DFT results

[DFT (r2SCAN)] monoclinic Li2PaTaO6 in P21/c: electron density of states mass = 5.0 m_e, effective density of conduction states at 300 K = 2.8e+20 per cm³, distance to the next conduction band = 0.00 eV, hole mass = 3.1 m_e, hole density of states mass = 4.0 m_e, effective density of valence states at 300 K = 2e+20 per cm³